* pristine AlN(10-10), surface Al atom (bonded to 3 N, and to O of the adsorbate; 0.1 Å above the adsorbate-free surface's top heavy atom) beside intact adsorbed acetylacetone (enol), θ = 1.08 nm⁻²: r2SCAN+rVV10 (remark: at best metastable, as a reacted form is lower) d_min(Al–N) 1.86 angstrom, maximum Al–N bond length 1.98 angstrom, Al–O bond length to the adsorbate 1.76 angstrom